First-principles data

PBEsol+SOC gives a neutral vanadium-on-Al antisite defect in Zr2V3Al (space group R-3m) (calculated in a cell of 24 atoms) a density of states within about 0.4 eV of the Fermi level of 1.403 states/eV per atom.

HSEsol predicts that the Se_{As} defect in In2Ga2AsSb3 (space group P3m1) (substituted fraction x = 1/4) (remark: doubtful) has a net spin moment of the cell of 0.000 μB and a largest spin moment on one atom of 0.036 μB.

HSE12s gives a neutral W-on-Si antisite (site 1 of 2) in W2TiSi2C5 (space group R3m) (40-atom cell) a density of states within about 0.4 eV of the Fermi level of 0.274 states/eV per atom.

HISS predicts that the (100) face of InAl2P2As (space group I-4m2) (film thickness 6.0 Å) (remark: doubtful: it includes the strain energy of another functional's geometry) has a surface energy of 0.97 J/m².

HSE06 gives Cr substituting for Ca in CaTi2O4 (space group Cmcm) (1 in 6) a spin polarisation near the Fermi level of 37.53 %, a net spin moment of the cell of 2 μB and a largest spin moment on one atom of 3.104 μB.

N12 predicts that CaZnSiGeN4 (space group I-4) has a volume of 11.7 Å³ per atom.

HSE06 gives beta-Al2TiO5 (space group Cmcm) a calculated widest gap near the Fermi level of 4.838 eV and a calculated gap between filled and empty levels of 4.838 eV.

HSE06 gives Ca4Pd2Au (space group R-3m) a calculated band gap of 0.00 eV.